Calculations on an O atom (bonded to 3 In and 1 Zn; 3.25 Å from the defect) at an O vacancy holding one H (charge -1; as H on metal; the missing O was bonded to 2 In and 1 Zn; nearest metals Ga at 1.1 Å, Zn at 1.8 Å, Zn at 2.0 Å, In at 3.3 Å and Zn at 3.4 Å) in amorphous In-Ga-Zn oxide (In:Ga:Zn = 3:1:1) with DFT (r2SCAN) (remark: not checked against measurements; a learned potential made the glass; it may ionize in a larger cell; metals trap two of the electrons, and in HSE06 such forms are almost never as stable as charge +1; without the cell's charged background, about 0.2 eV higher per unit of positive charge; with the core hole its sign may differ) yield an initial-state oxygen 1s core-electron binding energy minus its mean value in the film without defects of 0.41 eV and an initial-state O 1s core-level binding energy shift relative to the same atom in the defect-free structure of 0.04 eV.
With r2SCAN+rVV10, we obtain for (Ca, Si)-codoped w-AlN with Ca on 8.33% and Si on 8.33% of cation sites ((0001) thin film under +3% biaxial strain, one quasirandom Al<sub>40</sub>Ca<sub>4</sub>Si<sub>4</sub>N<sub>48</sub> supercell) (remark: this method missed its lab check) an in-plane optical dielectric constant (perpendicular to c) of 4.44 and an out-of-plane optical dielectric constant (parallel to c) of 4.55.
With DFT (r2SCAN), we obtain for a rhenium-vacancy complex in α-titanium (P6<sub>3</sub>/mmc) (ground-state configuration along the migration path) (remark: a rival form or path lies close; the same calculation in PBEsol missed its lab check) a P<sub>min</sub>, lowest principal value of the elastic dipole tensor P<sub>ij</sub> (P > 0 for expansion) of -16.7 eV, an intermediate principal elastic dipole component (sign convention: positive = expansive) of -12.1 eV and a highest principal component of the elastic dipole tensor, P<sub>max</sub> (positive for expansion of the host) of 3.0 eV.
With r2SCAN on r2SCAN+rVV10 geometries, we obtain for reacted NF3 (split into CH3F2N (with CH3 from the slab, with no bond to the surface) and F (on Si)) on α-cristobalite SiO<sub>2</sub>(101) surface with 4.9 Si-CH<sub>3</sub> groups per nm² (0.61 nm⁻² coverage) (remark: other products may be lower) a change in the vacuum energy level from the adsorbate-free to the adsorbate-covered surface of 0.23 eV.